Simulation summary

single Co adatom at a square-microfacet (A-type) step on the Al(111) surface / transition-state theory on r²SCAN+rVV10 (remark: this method missed its lab check on barriers; the adatom is metastable, as it's lower once it enters or rearranges the surface; only a scale, as the barrier is under 3 kT) / intralayer hop rate per path on the terrace, 250 °C 1.8e+11 s⁻¹ / intralayer hop rate per path on the terrace, 400 °C 3.4e+11 s⁻¹
amorphous In-Zn-O with In:Zn = 1:2, H atom (of a hydroxyl; nearest O at 1.005 and 1.59 Å; its O has In at 2.24 Å (which has 6 O), In at 2.26 Å (6 O), In at 2.28 Å (3 O)) at interstitial H (charge -1; as a hydroxyl; nearest metals In at 2.6 Å, Zn at 2.7 Å, In at 2.8 Å, Zn at 2.8 Å and Zn at 2.9 Å) / HSE06 on r²SCAN geometries (remark: such values missed their lab check, which had only other elements; a learned potential made the glass; metals trap two of the electrons, and in HSE06 such forms are almost never as stable as charge +1; includes a lasting rearrangement of the glass) / ²H C_Q 0.186 MHz / electric-field-gradient (EFG) asymmetry η 0.03
bare NiSi (010) substrate (Pnma axes, b < a, c), C atom (bonded to 3 H and Ga; one of 2 alike) of intact adsorbed GaMe3, coverage 0.89 × 10¹⁴ cm⁻² / PBEsol ΔSCF on r²SCAN+rVV10 geometries (remark: its lab check passed, but had no case like this; the thin slab distorts; the surface is metastable, as it has a lower form; at best metastable, as a reacted form is lower) / Fermi-referenced C 1s XPS binding energy calibrated to a single measured peak 283.25 eV
elementary step CO2* → CO* + O* on O-covered Ru(10-15) with 8.9 preadsorbed O atoms per nm², supercell area of 1.35 nm² / rev-vdW-DF2 (remark: not checked against measurements; the layer rearranges into a higher form than its reference, and a lower one may exist; the search may have missed a lower arrangement of the layer) / reaction energy relative to isolated adsorbed species, without coadsorbate interactions 0.21 eV
indium phosphide (InP), Sb substitutional on In (SbIn), with 1 × 10²⁰ cm⁻³ of charge-neutral defects / HSE06 (partly with r²SCAN force constants) + T-matrix and Boltzmann transport (remark: the same calculation in r2SCAN missed its lab check; from a small supercell, whose images affect the defect strongly; the force constants are rough) / mean defect scattering rate of 0.5 THz phonons 1.5 ns⁻¹ / mean defect scattering rate of 1 THz phonons 91 ns⁻¹ / mean defect scattering rate of 1.5 THz phonons 160 ns⁻¹ / mean defect scattering rate of 2 THz phonons 63 ns⁻¹ / mean defect scattering rate of 3 THz phonons 26 ns⁻¹
clean rutile-TiO2(110) slab, C atom (in C2H6N; bonded to 3 H and N; one of 2 alike) of the adsorbed product of the step Hf(NMe2)4 → Hf(NMe2)3* + NMe2*, coverage 0.87 × 10¹⁴ cm⁻² / PBEsol ΔSCF on r²SCAN+rVV10 geometries (remark: its lab check passed, but had no case like this; the product may have lower forms) / BE(C 1s) relative to E_vac of the surface prior to adsorption (single-line experimental calibration) 291.15 eV
Si(110), with one F on each top Si atom, etch step (*Si)(*SiF)2SiF + H(g) → (*SiF)2SiHF + *Si• (H• breaking the Si-Si back bond), 1.25 nm² cell / HSE06-D3(BJ)//r²SCAN+rVV10 with a CCSD(T) cluster correction (remark: not checked against measurements) / E(product) − E(separated reactants) -0.90 eV
gaseous YCl3(NH3)⁻, doublet, anion of: amminetrichloroyttrium / ωB97X-D3(BJ) / ∠(Cl–Y–N)_max 169 degrees
amorphous In-Ga-O with In:Ga = 3:1, O atom (bonded to 2 In and 1 Ga; 3.00 Å from the defect) at an O vacancy holding one H (charge -1; as H on metal; the missing O was bonded to 4 In; nearest metals Ga at 1.6 Å, In at 2.2 Å, In at 2.3 Å, In at 2.6 Å and In at 3.7 Å) / LAK on r²SCAN geometries (remark: such values missed their lab check; a learned potential made the glass; it may ionize in a larger cell; metals trap two of the electrons, and in HSE06 such forms are almost never as stable as charge +1) / ¹⁷O NMR quadrupolar coupling parameter C_Q 3.56 MHz
W(110) (clean surface), reaction MoCl5 → MoCl4* + Cl* at a full inhibitor layer of benzenethiol (bound by PhSH → C6H5* + S* + ½ H2; 2.0 per nm²), less one molecule per cell,, surface cell area 1.48 nm² / r²SCAN+rVV10 (remark: not checked against measurements) / reaction energy with the products still adsorbed, referenced to the separated reactants -6.26 eV
indium arsenide (InAs), P substitutional on As (PAs) / r²SCAN+rVV10 / QTAIM charge of the P atom with the defect in the 0 charge state -0.95 e
gas-phase reaction [ZnMe(OMe)]2 → 2 ZnMe(OMe) / r²SCAN-D4//PBE0-D3(BJ) (remark: not checked against measurements) / reaction enthalpy for dissociation at 298 K 151.5 kJ/mol
Ir1 Sn2 (Fm-3m), cell and coordinates from the r²SCAN meta-GGA / r²SCAN with spin–orbit coupling + Boltzmann transport with a constant mean free path (remark: not checked against measurements) / [ρ(B) − ρ(0)]/ρ(0) (orbital, B ⊥ J, mean of three axes, Bλ = 100 T nm) 0.99 % / [ρ(B) − ρ(0)]/ρ(0) (orbital, B ⊥ J, mean of three axes, Bλ = 1000 T nm) 25 % / longitudinal orbital magnetoresistance Δρ/ρ at Bℓ = 100 T nm, averaged over three axes 0.65 % / longitudinal orbital magnetoresistance Δρ/ρ at Bℓ = 1000 T nm, averaged over three axes 16 %
gas-phase dissociation MgCp(SH)⁻ → Mg(SH) + Cp⁻ / ωB97M-V//ωB97X-D3(BJ) (remark: not checked against measurements) / ΔE of dissociation at 0 K 2.01 eV
the gas-phase abstraction Al(CH3)2Cl + SiCl3 → Al(CH3)2 + SiCl4 / ωB97M-V//ωB97X-D3(BJ) / heat of reaction ΔH at 298 K 59.5 kJ/mol / molar Gibbs energy change on reaction at 100 °C and a pressure of 1 bar 69.4 kJ/mol / molar Gibbs energy change on reaction at 200 °C and a pressure of 1 bar 71.8 kJ/mol / molar Gibbs energy change on reaction at 300 °C and a pressure of 1 bar 74.3 kJ/mol / molar Gibbs energy change on reaction at 400 °C and a pressure of 1 bar 76.6 kJ/mol
Cu substituting for Al at the (112)[1-10] symmetric tilt grain boundary in θ-CuAl2, one antisite atom per 0.83 nm² / PBEsol (remark: not checked against measurements; the fracture surfaces are metastable) / antisite-induced change in the ideal work of separation, per antisite atom, in the Rice-Wang model (negative if cohesion is weakened), antisite atom at the lowest-energy site on either fracture surface -0.11 eV
silicon nitride (Si3N4), primary Si recoil, β-Si3N4 structure, PKA coordinated by 4 N, 182-atom supercell, 0 K, recoil direction [-0.23 -0.31 0.54 1], 41° from the direction to a bonded neighbor, impact parameter 0.8 Å with the N atom 3.8 Å ahead, single trajectory at a PKA energy of 56.3 eV / PBEsol on r²SCAN geometries (remark: not checked against measurements) / maximum potential energy along the trajectory relative to the perfect crystal 38.95 eV
the reaction SiH3CH3* → SiH2CH3* + H* on Si-terminated IrSi(011) (axes b < a < c) / harmonic transition-state theory on RPBE//rev-vdW-DF2 (remark: the saddle has no imaginary mode on a rigid slab; it probably has a faster way to split; the saddle is mainly another motion than the bond's breaking; the reactant is unbound in this method, so this means little) / log10 of the forward rate constant in s⁻¹ at 200 °C 11.3 / log10 of the forward rate constant in s⁻¹ at 300 °C 11.5 / log10 of the forward rate constant in s⁻¹ at 400 °C 11.6
Si28B24N54C8H10 model of amorphous SiBCN with 8 at.% hydrogen, reaction Si-C + H2O → Si-OH + H-C of one molecule with one Si-C bond, one bond picked for low TS energy, r = 1.82 Å, attacked Si coordination: 3 N + 1 C, leaving C coordination: 1 B + 2 Si (106°, 133° to the bond) / r²SCAN+rVV10 (remark: barely checked against measurements; the glass is a bond-switching model; other bonds change too; this glass's gap and easiest reactions may be those of defects; probably about 0.2 eV too low, to judge by coupled cluster on molecules; the attacked bond doesn't fully break; counted from a lower form of the glass) / barrier height ΔE‡ relative to the infinitely separated molecule and glass 0.03 eV
the reaction MoOCl2* → MoCl2* + O* on Mo(111) / rev-vdW-DF2 / transition-state Mo–O bond length for the bond being broken 3.52 angstrom / ν_imag of the transition state (magnitude, slab frozen) 79 1/cm / total net Bader charge of the adsorbed species in the TS geometry -1.58 e / zero-point energy contribution to the forward activation barrier -0.02 eV
initially bare wurtzite ZnO(10-10), after replacing 6.0 O per nm² by 2 Br each, reaction O(surface) + Br2(g) → 2 Br(surface) + 1/2 O2(g), 1.34 nm² cell / r²SCAN+rVV10 (remark: not checked against measurements) / average reaction energy from zero to this coverage -0.84 eV
t-HfO2:Gd (P42/nmc) with 6.25% Gd on the cation sublattice and 1.56% charge-compensating V_O on the O sublattice, -1% biaxial strain relative to the polar phase's (001) plane, lowest-energy orientation for this phase, one Hf30Gd2O63 SQS cell / LDA (remark: not checked against measurements; 4f levels left out) / computed energy gap (counting any defect levels) 4.30 eV
diamond (Fd-3m) with N on 0.781% of the C sites (1.4×10²¹ cm⁻³), periodic array of neutral dopants, at the undoped r2SCAN lattice, site symmetry 3m, no spin-orbit coupling / TASK on r²SCAN geometries (remark: not checked against measurements; one dopant per cell can't show mixed charge states) / number of itinerant carriers in the host bands per dopant 0.00
self-trapped holes (peroxide, charge state +2) in amorphous In-Zn-O (In:Zn = 2:1), on atoms within a few Å of an O site at the top of the valence band, originally bonded to Zn at 1.91 Å, Zn at 2.13 Å, In at 2.14 Å, In at 2.18 Å / HSE06 (relaxed in HSE06) (remark: a learned potential made the glass; not checked against measurements, and a related check on crystals missed; one site in one model; includes a lasting rearrangement of the glass) / (0/+2) charge transition level below the CBM 1.00 eV / (+1/+2) charge transition level below the CBM 0.42 eV / (0/+2) charge transition level above the VBM 0.97 eV / (+1/+2) charge transition level above the VBM 1.55 eV